Ba2AlNi3Ge4 (C222) by DFT-PBEsol (remark: doubtful: the cell and its end members may not have kept one structure) => BaAl2Ge2–BaNi2Ge2 mixing energy (I4/mmm endmembers as reference) 18.79 meV/atom